Calculated properties

crystal; space group; case; functional; result
mercury zinc selenide HgZn2Se3; Cc; -; ensemble Monte Carlo (on r2SCAN's valleys corrected by HSE06); "electron v_avg from x = 0 to 50 nm under an applied field of 100 kV/cm 4.13 10⁷ cm/s; v_drift (electrons, F = 100 kV/cm) 0.72 10⁷ cm/s"
ordered Mg0.25Cd0.25Zn0.5Se; I-42m; -; ensemble Monte Carlo (on r2SCAN's valleys corrected by HSE06); "electron v_avg from x = 0 to 50 nm under an applied field of 100 kV/cm 2.92 10⁷ cm/s; v_drift (electrons, F = 100 kV/cm) 1.08 10⁷ cm/s"
ZnGa2GeN4; Pmn21; bands: hse06, direction: fastest, kelvin: 300, field: 100, length: 50; ensemble Monte Carlo (on r2SCAN's valleys corrected by HSE06); "electron v_avg from x = 0 to 50 nm under an applied field of 100 kV/cm 2.25 10⁷ cm/s; Monte Carlo electron mobility along the field 1600 cm² V⁻¹ s⁻¹"
argutite (GeO2); -; bands: hse06, direction: fastest, kelvin: 300, field: 100, length: 50; ensemble Monte Carlo (on r2SCAN's valleys corrected by HSE06); "electron v_avg from x = 0 to 50 nm under an applied field of 100 kV/cm 1.49 10⁷ cm/s; Monte Carlo electron mobility along the field 460 cm² V⁻¹ s⁻¹"